{"formula": "Cu5Ge", "sg": "No. 155", "case": "biaxial ε_∥ = +0.8%, (0001) plane", "xc": "r²SCAN+D3(BJ)-ATM", "average volume per atom [Å³ per atom]": 12.0}
{"formula": "SiC", "sg": "No. 44", "case": "biaxial ε_∥ = -1.5%, (001) plane", "xc": "DFT-r2SCAN", "d_max from Si to its first coordination shell [Å]": 1.951, "out-of-plane strain normal to (001) [%]": 0.744}